Crystal  Functional  P-wave velocity [km s⁻¹]  Transverse sound speed c_T [km s⁻¹]  Debye temperature θ_D [K]  measured
Ba6Ge25 clathrate  BLYP  3.18  1.72  187  Debye temperature 250 K (type-IX clathrate, calorimetric, heat capacity)